First-principles data

- monoclinic ordered Sn0.25Ge0.75S0.5Se0.5 in Pm, 2D form, thickness 1 layer: HSE06@PBE (remark: doubtful) E_vac − E_CBM 3.2 eV
- rhombohedral ordered In0.5Ga0.5S0.5Se0.5 in R3m, 2D form, thickness 1 layer: DFT-LDA E_vac − E_CBM 4.6 eV
- tetragonal ordered Mg0.5Zn0.5O(110) slab in P4/mmm, slab thickness = 17.0 Å: r2SCAN+D4 E_vac − E_CBM 2.6 eV
- rhombohedral ordered In0.5Ga0.5N(11-20) slab in R3m, slab thickness = 10.2 Å: DFT (r2SCAN) E_vac − E_CBM 4.6 eV
- Sb2TeS2, sheet: DFT-LDA E_vac − E_CBM 4.7 eV
- cubic Si(110) slab in Ia-3, 14.1 Å thick hydrogen-passivated film: hybrid DFT (HSE06) E_vac − E_CBM 4.2 eV
- AlGaP2 in P3m1, (11-20) surface, 9.7 Å film: DFT (PBE) E_vac − E_CBM 3.9 eV
- perovskite BaZrS3(100) slab, slab thickness = 14.2 Å: DFT (r2SCAN) E_vac − E_CBM 4.6 eV